crystal  space group  system  functional  result
delafossite PdCoO2  R-3m  -3% [1-100] uniaxial strain  DFT-PBEsol  avg. transverse strain εT 0.828 %
tetragonal EuPdNiAs2  P4/nmm  keeping the EuPdPtAs2 lattice  WC  magnetic moment 1.37 μB per atom
monoclinic Zn4HfSnO8  P2/m  -  MACE-MPA-0 (machine-learned potential)  formation energy per atom -2.03 eV/atom
hexagonal Lu8CoIn3  P63mc  -  DFT-PBE  magnetic moment 0.00 μB per atom